Simulation summary

Sn_Si in beta-Si3N4 (charge 0, atom: N with 2 Si at 1.70 Å and 1 Sn at 1.97 Å, 2.0 Å from the defect) was studied in r²SCAN, where its Bader charge of N (ground state) equals -2.08 e and its change in the Bader charge of N (from the perfect crystal) equals 0.23 e.